Simulation summary

Formula  Symmetry  Functional  Result  measured
AsGaTe  P2_1  rev-vdW-DF2  crystallographic density D_x 5.36 g/cm3; energy relative to competing phases 78 meV/atom  -
O4RuTi  I4_1md  r2SCAN+rVV10  crystallographic density D_x 5.63 g/cm3; atomization energy per atom 6.10 eV/atom; Fermi-level density of states 0.09 per eV per atom  -
Pb2Th5O11F2  Imm2  r²SCAN  crystallographic density D_x 9.14 g/cm3; atomization energy per atom 7.02 eV/atom  -
Ba2O9Os2Sr2  P321  r²SCAN  crystallographic density D_x 7.42 g/cm3; energy relative to competing phases 5 meV/atom; atomization energy per atom 5.62 eV/atom  -
hafnium silicon telluride (HfSiTe)  P4/nmm  HSE06+D3  crystallographic density D_x 9.16 g/cm3  density = 8.47 g/cm³ (calculated from lattice parameters)
Co3GaSnS2  R-3m  GGA-PBE  crystallographic density D_x 6.81 g/cm3; energy relative to competing phases 28 meV/atom  -
Al3CdLa2  P6_3/mmc  r²SCAN  crystallographic density D_x 5.63 g/cm3; energy relative to competing phases 29 meV/atom; atomization energy per atom 3.77 eV/atom; Fermi-level density of states 0.38 per eV per atom  -
RbMo2Br4Cl3  P2/c  r2SCAN+rVV10  crystallographic density D_x 4.23 g/cm3; energy relative to competing phases 21 meV/atom; atomization energy per atom 3.49 eV/atom  -
Ag6CaO8  Fm-3m  r²SCAN  crystallographic density D_x 5.56 g/cm3; atomization energy per atom 3.37 eV/atom; Fermi-level density of states 0.498 per eV per atom  -
BaKNb2O6  P4/mmm  r²SCAN  crystallographic density D_x 5.73 g/cm3; energy relative to competing phases -3 meV/atom; atomization energy per atom 6.26 eV/atom; Fermi-level density of states 0.19 per eV per atom  -
ClEuHO  P6_3mc  GGA-PBE  crystallographic density D_x 4.59 g/cm3; energy relative to competing phases -23 meV/atom; atomization energy per atom 4.27 eV/atom  -
BaMn2Ge2  I4/mmm  r²SCAN  crystallographic density D_x 5.94 g/cm3; energy relative to competing phases -61 meV/atom; atomization energy per atom 3.74 eV/atom; Fermi-level density of states 0.18 per eV per atom  -
YbNi4Au  F-43m  r²SCAN  crystallographic density D_x 12.28 g/cm3; energy relative to competing phases 67 meV/atom; atomization energy per atom 4.26 eV/atom; Fermi-level density of states 1.56 per eV per atom  -
Ga2Ge2SnTe3  R3m  r2SCAN+rVV10  crystallographic density D_x 5.47 g/cm3; energy relative to competing phases 29 meV/atom; atomization energy per atom 3.40 eV/atom  -
BaCdI4  I4_1/a  r2SCAN+rVV10  crystallographic density D_x 4.94 g/cm3; energy relative to competing phases 32 meV/atom; atomization energy per atom 2.93 eV/atom  -
As3Na11Zn4  P-6m2  GGA-PBE  crystallographic density D_x 2.69 g/cm3; energy relative to competing phases 42 meV/atom; atomization energy per atom 1.66 eV/atom; Fermi-level density of states 0.13 per eV per atom  -
Cu3O4Pd  P2/c  r²SCAN  crystallographic density D_x 6.71 g/cm3; energy relative to competing phases 1 meV/atom; atomization energy per atom 4.13 eV/atom  -
AuBaGdSe3  Cmcm  r2SCAN+rVV10  crystallographic density D_x 7.56 g/cm3; energy relative to competing phases 3 meV/atom; atomization energy per atom 4.82 eV/atom  -
O8SbSn2Tl  Imm2  r2SCAN+rVV10  crystallographic density D_x 7.67 g/cm3; atomization energy per atom 4.50 eV/atom  -
Heusler GeLiNi2  Fm-3m  r²SCAN  crystallographic density D_x 7.38 g/cm3; energy relative to competing phases 6 meV/atom; atomization energy per atom 4.01 eV/atom; Fermi-level density of states 0.59 per eV per atom  -
LaZn3As3  P63/mmc  r²SCAN  crystallographic density D_x 5.90 g/cm3; energy relative to competing phases 11 meV/atom; atomization energy per atom 3.13 eV/atom  -
AlAs2LiMn  P-4m2  r²SCAN  crystallographic density D_x 3.74 g/cm3; atomization energy per atom 3.43 eV/atom  -
B2 TiCo  Pm-3m  GGA-PBE  crystallographic density D_x 6.67 g/cm3; energy relative to competing phases -62 meV/atom; atomization energy per atom 5.55 eV/atom; Fermi-level density of states 0.82 per eV per atom  -
FeO6RbTi2  Immm  r²SCAN  crystallographic density D_x 3.96 g/cm3; atomization energy per atom 5.92 eV/atom  -
AlBe3LiO5  P6_3mc  r²SCAN  crystallographic density D_x 3.19 g/cm3; energy relative to competing phases 29 meV/atom; atomization energy per atom 6.02 eV/atom  -
CuLaSe2  P2_1/c  r²SCAN  crystallographic density D_x 6.42 g/cm3; energy relative to competing phases -17 meV/atom; atomization energy per atom 4.77 eV/atom  density = 6.65 g/cm³ (monoclinic, X-ray)
Ga5IrU  P4/mmm  GGA-PBE  crystallographic density D_x 10.16 g/cm3; energy relative to competing phases -88 meV/atom; atomization energy per atom 4.25 eV/atom; Fermi-level density of states 0.45 per eV per atom  -
Ca3GeMn3Sn2  P-62m  r²SCAN  crystallographic density D_x 4.68 g/cm3; atomization energy per atom 3.40 eV/atom; Fermi-level density of states 0.115 per eV per atom  -
Ge3Ta5  I4/mcm  r²SCAN  crystallographic density D_x 14.15 g/cm3; energy relative to competing phases -62 meV/atom; atomization energy per atom 6.82 eV/atom; Fermi-level density of states 0.41 per eV per atom  -
Li8Sn  R-3  r²SCAN  crystallographic density D_x 1.72 g/cm3; atomization energy per atom 1.95 eV/atom; Fermi-level density of states 0.27 per eV per atom  -
NNbO3Sr2  Cmcm  r2SCAN+rVV10  crystallographic density D_x 5.34 g/cm3; energy relative to competing phases -19 meV/atom; atomization energy per atom 6.19 eV/atom  -
Cl4O25W9  Pc  r²SCAN  crystallographic density D_x 6.10 g/cm3; energy relative to competing phases 2 meV/atom; atomization energy per atom 6.06 eV/atom  -